Simulation summary

[GGA-PBEsol] Hf₂S₂Se₄Zr, isolated sheet, biaxial strain ε∥ = -1%: ionization potential = 5.61 eV
[HSE] GaSbSnTe₄, isolated sheet (remark: doubtful: the k-points may have missed a band edge, or a crossing of bands): ionization potential = 4.50 eV
[HSE06@PBE] GaTe₂Tl, isolated sheet, uniaxial strain of +1.5% in the sheet plane, transverse to the shortest primitive vector, no Poisson relaxation (remark: doubtful): ionization potential = 5.10 eV
[HSE06@PBE] Br₂Cd, isolated sheet: ionization potential = 8.10 eV
[GGA-PBEsol] As2Te3, sheet: ionization potential = 4.75 eV
[PBE0@PBE] Bi₂Te₃, isolated sheet, biaxial strain ε∥ = +1%: ionization potential = 6.01 eV
[HSE03] MoSe₂, isolated sheet: ionization potential = 5.60 eV
[WC] Br₆CdGe, isolated sheet: ionization potential = 6.89 eV
[WC] BiGeSbTe₄, isolated sheet, biaxial strain ε∥ = -1% (remark: doubtful): ionization potential = 4.58 eV
[GGA-PBEsol] GeSc₂Te₄, isolated sheet: ionization potential = 5.29 eV
[HSE06@PBE] GaTe, isolated sheet, +3% in-plane uniaxial strain perpendicular to the shortest lattice vector: ionization potential = 5.61 eV
[r²SCAN] GeSSe, sheet, -1.6% biaxial strain in its plane (remark: doubtful): ionization potential = 5.75 eV